* Sc2CuAg (P4/mmm): MACE-MPA-0 (machine-learned potential) G_Hill 36.42 GPa, Hill Young's modulus EH 93.77 GPa, C11 110.4 GPa, C12 52.62 GPa, C13 56.55 GPa, C33 108.9 GPa
* YAuOS (Cmme): PBEsol G_Hill 38.05 GPa, Hill Young's modulus EH 100.9 GPa, ν_VRH 0.326, vL (polycrystal) 4.263 km/s, transverse wave speed cT in a polycrystalline solid 2.167 km/s
* CoPd3Si8 (Pm-3m): SevenNet-0 (machine-learned potential) G_Hill 19.50 GPa, Hill Young's modulus EH 55.65 GPa, C11 154.4 GPa, C12 113.2 GPa, C44 18.80 GPa, ν_VRH 0.427
* platinum ditelluride (Pa-3): PET-OMAD-S (machine-learned potential) G_Hill 17.60 GPa, Hill Young's modulus EH 49.79 GPa, C11 116.5 GPa, C12 87.82 GPa, C44 20.17 GPa, ν_VRH 0.415